Computed values

compound; space group; case; method; remark; conduction band minimum below the vacuum level [eV]; experiment
ordered InSe0.5S0.5; R3m, no. 160; two-dimensional crystal, 3-layer-thick film; HSE06@PBE; doubtful; 4.3; -
InN; -; thin film exposing the (10-10) face, thickness t ≈ 12 Å; r2SCAN; -; 4.9; -
tetragonal SiS2; I-42d; (110) surface, 12.0 Å film; PBE; -; 4.3; -
niningerite (MgS); -; (001) slab, film 12.9 angstroms in thickness; LDA; -; 3.3; -
In3P2Sb; I-4m2, no. 119; (100) slab, film 8.6 angstroms in thickness; LDA; -; 4.3; -
Ca2PbO4; Pbam, no. 55; (010) slab, film 5.0 angstroms in thickness; PBE+D3; -; 3.1; -
ZnSiN2; P3m1, no. 156; (11-20) slab, film 9.1 angstroms in thickness; PBE+D3; -; 4.0; -
ordered In0.75Ga0.25Sb; Cm, no. 8; (010) slab, film 9.3 angstroms in thickness; LDA; -; 4.1; -
zincblende GaSb; -; (110) slab, film 4.3 angstroms in thickness; PBE; -; 3.8; electron affinity = 4.06 eV (single crystal, (110) face, photoelectric threshold minus gap)
Mg4SiGe; P4/mmm; (101) surface, 7.2 Å film; r2SCAN; -; 2.5; -
ordered PbS0.5Se0.25Te0.25; R3m, no. 160; (11-20) slab, film 6.6 angstroms in thickness; PBE; -; 3.9; -
In3GaN4; Cm; (010) surface, 3.4 Å film; HSEsol; -; 3.9; -
Pb3S2Se; I4/mmm; (110) surface, 11.9 Å film; PBEsol; -; 3.4; -
SnGe2C3; Imm2, no. 44; (010) slab, film thickness: 10.0 Å, termination: H; r2SCAN; -; 2.2; -
CdSb-type ZnAs; -; (001) slab, film 7.6 angstroms in thickness; PBE+D3; -; 3.9; -
SrHBr; P4/nmm, no. 129; (100) slab, film 6.3 angstroms in thickness; r2SCAN; -; 1.2; -